Simulation summary

[r2SCAN+rVV10] α-cristobalite SiO₂(101) surface with 4.9 single silanol groups/nm², reaction O-AlMe(OiPr)* + NH2 → O-Al(OiPr)(CH2)* + NH3 (hydrogen abstraction by a radical; following O-H* + AlMe2(OiPr) → O-AlMe(OiPr)* + CH4; the grafted Al is bonded to one O and one OH of the surface), cell area 1.63 nm²: calculated gap of the thin slab with its surface states (before the step) = 5.28 eV, calculated gap of the thin slab with its surface states (at the transition state) = 2.29 eV, calculated gap of the thin slab with its surface states (after the step, with any gaseous product gone) = 3.14 eV
[r2SCAN+rVV10] Si0.5Ge0.5(100)-(2×1), with one H on each dimer atom, etch step (*Ge)2(*GeH)SiH + F2(g) → (*Ge)(*GeH)SiHF + *GeF (F2 breaking the Si-Ge back bond), at the Si that starts bonded to H at 1.49, Ge at 2.38, Ge at 2.39 and Ge at 2.45 Å, whose 2.39 Å bond breaks, 1.22 nm² cell (remark: its k-points omit Γ, so the gap may be too wide; one random arrangement of the alloy): calculated gap of the thin slab with its surface states (before the step) = 1.68 eV, calculated gap of the thin slab with its surface states (after the step, with any gaseous product gone) = 1.76 eV
[r2SCAN+rVV10] hydrogen-passivated Si(100)-2×1 surface with one hydrogen atom on each dimer atom, etch step (*Si)2(*SiH)SiF + HF(g) → (*Si)2SiF2 + *SiH2 (HF breaking the Si-Si dimer bond; doped with P; P in place of a subsurface Si, two bonds from the site), cell area 1.18 nm² (remark: a state is metallic, and so sensitive to the k-mesh; for very heavy doping, and the dopant's effect is uncertain by about 0.1 eV; its k-points omit Γ, so the gap may be too wide): calculated gap of the thin slab with its surface states (with the products adsorbed) = 0.00 eV
[HSE06-D3(BJ)//r2SCAN+rVV10] otherwise H-passivated 4H-SiC (000-1) surface, reaction H(g) + NH2* → NH* + H2(g) (abstraction by a radical) at a surface C atom, one C neighbour carrying H, 0.98 nm² slab cell (remark: its k-points omit Γ, so the gap may be too wide): calculated gap of the thin slab with its surface states (before the step) = 3.78 eV, highest occupied level of the slab (before the step, relative to vacuum) = -4.68 eV, lowest unoccupied level of the slab (before the step, relative to vacuum) = -0.90 eV, calculated gap of the thin slab with its surface states (after the step, with any gaseous product gone) = 2.60 eV, highest occupied level of the slab (after the step, with any gaseous product gone, relative to vacuum) = -4.97 eV, lowest unoccupied level of the slab (after the step, with any gaseous product gone, relative to vacuum) = -2.36 eV
[HSE06-D3(BJ)//r2SCAN+rVV10] a-Si₃N₄ surface model with 4.3 NH₂ sites and 4.3 NH sites per nm², etch step (*N)3Si(NH2) + HCl(g) → (*N)3SiCl + NH3(g) (HCl replacing NH2), at the Si atom initially coordinated to four N atoms at 1.73, 1.73, 1.79 and 1.79 Å, breaking the 1.73 Å bond, 1.16 nm² supercell (remark: one patch of a glass that a learned potential made; one site of one small amorphous model; the saddle covers only a later part of the step; the surface is metastable, as it has a lower form): calculated gap of the thin slab with its surface states (at the transition state) = 4.55 eV
[HSE06-D3(BJ)//r2SCAN+rVV10] bare a-InGaZnO₄, reaction AlMe3 → AlMe2* + Me* (dissociative adsorption), cell area 1.16 nm² (remark: one patch of a glass that a learned potential made): calculated gap of the thin slab with its surface states (before the step) = 2.99 eV, highest occupied level of the slab (before the step, relative to vacuum) = -8.02 eV, lowest unoccupied level of the slab (before the step, relative to vacuum) = -5.03 eV, calculated gap of the thin slab with its surface states (with the products adsorbed) = 2.29 eV
[HSE06-D3(BJ)//r2SCAN+rVV10] amorphous Si2N2O with 1.7 NH2, 3.4 OH and 3.4 NH per nm², reaction NH2* + aniline → NHPh* + NH3 (surface group's replacement), cell area 1.18 nm² (remark: its edge-sharing tetrahedra may be unusually reactive; one patch of a glass that a learned potential made): calculated gap of the thin slab with its surface states (after the step, with any gaseous product gone) = 4.99 eV, highest occupied level of the slab (after the step, with any gaseous product gone, relative to vacuum) = -5.96 eV, lowest unoccupied level of the slab (after the step, with any gaseous product gone, relative to vacuum) = -0.97 eV
[HSE06-D3(BJ)//r2SCAN+rVV10] Ge(110), with one H on each top Ge atom, etch step (*Ge)(*GeH)2GeH + HF(g) + H2O(g) → (*Ge)(*GeH)GeHF + *GeH2 + H2O(g) (HF breaking the Ge-Ge chain bond, with H2O as the proton's relay), 1.36 nm² cell (remark: its k-points omit Γ, so the gap may be too wide): calculated gap of the thin slab with its surface states (before the step) = 2.47 eV, highest occupied level of the slab (before the step, relative to vacuum) = -5.13 eV, lowest unoccupied level of the slab (before the step, relative to vacuum) = -2.66 eV, calculated gap of the thin slab with its surface states (at the transition state) = 2.12 eV, calculated gap of the thin slab with its surface states (after the step, with any gaseous product gone) = 2.44 eV, highest occupied level of the slab (after the step, with any gaseous product gone, relative to vacuum) = -5.30 eV
[HSE06-D3(BJ)//r2SCAN+rVV10] (000-1) face of 4H-SiC terminated by hydrogen, neutral O atom on C's site, cell area 0.98 nm² (remark: includes a rearrangement of the surface; its k-points omit Γ, so the gap may be too wide): calculated gap of the thin slab with its surface states (with O in the top atomic layer) = 3.71 eV, highest occupied level of the slab (with O in the top atomic layer, relative to vacuum) = -4.80 eV, lowest unoccupied level of the slab (with O in the top atomic layer, relative to vacuum) = -1.09 eV, calculated gap of the thin slab with its surface states (with O in the third atomic layer) = 1.46 eV, highest occupied level of the slab (with O in the third atomic layer, relative to vacuum) = -1.96 eV, lowest unoccupied level of the slab (with O in the third atomic layer, relative to vacuum) = -0.50 eV
[r2SCAN+rVV10] fluorinated monoclinic ZrO2(-111), with 18.0 F per nm², etch step *ZrF4 + HF(g) → *ZrF4-F + H (on 1 O) (HF splitting its H-F bond), at a site with one Zr that starts bonded to O at 1.97, O at 1.99, O at 2.24, F at 2.02, F at 2.07, F at 2.16 and F at 2.36 Å, 1.33 nm² cell (remark: the surface is metastable, as it has a lower form): calculated gap of the thin slab with its surface states (before the step) = 4.71 eV, calculated gap of the thin slab with its surface states (at the transition state) = 4.60 eV
[r2SCAN+rVV10] AlN(0001), with NH2 on three in four of the top Al atoms and NH3 on the rest, etch step *Al + *NH2 + HI(g) → *Al-I + NH3(g) (HI turning NH2 into NH3), 1.00 nm² cell (remark: one edge is a state of the slab's back; the polar slab has an unscreened field): calculated gap of the thin slab with its surface states (before the step) = 2.84 eV